{"compound": "weberite-type Na2Te2O7", "method": "r2SCAN+rVV10", "shear elastic modulus [GPa]": 83, "Young modulus [GPa]": 201}
{"compound": "AgCuS", "space_group": "Cmcm, #63", "method": "r2SCAN meta-GGA", "shear elastic modulus [GPa]": 16, "Young modulus [GPa]": 45}
{"compound": "Mg24Zn7NiTe32", "space_group": "R3m, #160", "method": "r2SCAN+rVV10", "shear elastic modulus [GPa]": 13, "Young modulus [GPa]": 36}
{"compound": "alpha-HfSb2", "method": "r2SCAN meta-GGA", "shear elastic modulus [GPa]": 54, "Young modulus [GPa]": 134}
{"compound": "Sr2H3I", "space_group": "P-3m1, #164", "method": "r2SCAN meta-GGA", "shear elastic modulus [GPa]": 22, "Young modulus [GPa]": 55}
{"compound": "La4Pt3Ga", "space_group": "Pmm2, #25", "method": "r2SCAN meta-GGA", "shear elastic modulus [GPa]": 20, "Young modulus [GPa]": 55}
{"compound": "Er3NiCu2Al3", "space_group": "P-62m, #189", "method": "r2SCAN meta-GGA", "shear elastic modulus [GPa]": 45, "Young modulus [GPa]": 116}
{"compound": "Gd3InO6", "space_group": "Ia-3, #206", "method": "r2SCAN+rVV10", "shear elastic modulus [GPa]": 53, "Young modulus [GPa]": 143}
{"compound": "Sr4Ga3Ge", "space_group": "Pmm2", "method": "r2SCAN+rVV10", "shear elastic modulus [GPa]": 23, "Young modulus [GPa]": 56}
{"compound": "LaNb(PO4)2(SO4)", "space_group": "Cc", "method": "r2SCAN+rVV10", "shear elastic modulus [GPa]": 24, "Young modulus [GPa]": 64}
{"compound": "Na2PdBr6", "space_group": "P2_1/c, #14", "method": "r2SCAN+rVV10", "shear elastic modulus [GPa]": 9, "Young modulus [GPa]": 24}
{"compound": "Ca5Al5Sn", "space_group": "P-6m2", "method": "r2SCAN meta-GGA", "shear elastic modulus [GPa]": 28, "Young modulus [GPa]": 69}
{"compound": "Mg8CoPd40Sb7", "space_group": "I4/mmm, #139", "method": "r2SCAN meta-GGA", "shear elastic modulus [GPa]": 48, "Young modulus [GPa]": 129}
{"compound": "LiCuO2", "space_group": "C2/m, #12", "method": "r2SCAN meta-GGA", "shear elastic modulus [GPa]": 49, "Young modulus [GPa]": 125}
{"compound": "Ag2AlBSe4", "space_group": "I-4, #82", "method": "r2SCAN meta-GGA", "shear elastic modulus [GPa]": 18, "Young modulus [GPa]": 49}
{"compound": "PtVO4", "space_group": "Cmmm", "method": "r2SCAN meta-GGA", "shear elastic modulus [GPa]": 112, "Young modulus [GPa]": 295}
{"compound": "Mn2B3", "space_group": "Cmcm", "method": "r2SCAN meta-GGA", "shear elastic modulus [GPa]": 161, "Young modulus [GPa]": 368}
{"compound": "Sc2GeSe", "space_group": "R-3m, #166", "method": "r2SCAN meta-GGA", "shear elastic modulus [GPa]": 50, "Young modulus [GPa]": 125}
{"compound": "CsSb2O4(PO4)", "space_group": "C2/m, #12", "method": "r2SCAN+rVV10", "shear elastic modulus [GPa]": 49, "Young modulus [GPa]": 123}
{"compound": "Sc5Se5S2", "space_group": "C2/m, #12", "method": "r2SCAN+rVV10", "shear elastic modulus [GPa]": 43, "Young modulus [GPa]": 111}
{"compound": "Ge4AsTe5", "space_group": "Immm, #71", "method": "r2SCAN+rVV10", "shear elastic modulus [GPa]": 28, "Young modulus [GPa]": 72}
{"compound": "Pd2ZrGe", "space_group": "P6_3/mmc, #194", "method": "r2SCAN meta-GGA", "shear elastic modulus [GPa]": 56, "Young modulus [GPa]": 151}
{"compound": "Sr4MoO6", "space_group": "R-3c, #167", "method": "r2SCAN+rVV10", "shear elastic modulus [GPa]": 49, "Young modulus [GPa]": 128}
{"compound": "Ca3MgFe2(CO3)6", "space_group": "P-1", "method": "r2SCAN+U", "shear elastic modulus [GPa]": 38, "Young modulus [GPa]": 101}
{"compound": "Ba2CaUO6", "space_group": "P2_1/c, #14", "method": "r2SCAN meta-GGA", "shear elastic modulus [GPa]": 45, "Young modulus [GPa]": 119}
{"compound": "TbMn4Si2", "space_group": "P4_2/mnm, #136", "method": "r2SCAN meta-GGA", "shear elastic modulus [GPa]": 66, "Young modulus [GPa]": 156}
{"compound": "half-Heusler LiGaSn", "method": "r2SCAN meta-GGA", "shear elastic modulus [GPa]": 40, "Young modulus [GPa]": 93}
{"compound": "johannsenite (CaMnSi2O6)", "method": "r2SCAN meta-GGA", "shear elastic modulus [GPa]": 58, "Young modulus [GPa]": 147}
{"compound": "ErBi2O4I", "space_group": "P4/mmm", "method": "r2SCAN meta-GGA", "shear elastic modulus [GPa]": 43, "Young modulus [GPa]": 108}
{"compound": "NiSbS3", "space_group": "C2/m, #12", "method": "r2SCAN+rVV10", "shear elastic modulus [GPa]": 23, "Young modulus [GPa]": 60}
{"compound": "Rb2CdSiTe4", "space_group": "I-42m, #121", "method": "r2SCAN+rVV10", "shear elastic modulus [GPa]": 12, "Young modulus [GPa]": 30}
{"compound": "Sr3Ta4O12F2", "space_group": "R-3m, #166", "method": "r2SCAN meta-GGA", "shear elastic modulus [GPa]": 98, "Young modulus [GPa]": 240}